Calculated properties

With DFT (r2SCAN), we obtain for TaVMn2Fe2Ge2 (space group P-4m2, No. 115) a local magnetic moment on Ta of -0.47 Bohr magnetons, a local magnetic moment on V of -1.70 Bohr magnetons, a local magnetic moment on Mn of 3.13 Bohr magnetons and a local magnetic moment on Fe of 2.54 Bohr magnetons. Calculations on Mg3MnS4 (space group P-43m) with DFT (r2SCAN) yield a mean atomic volume of 22.5 Å3/atom.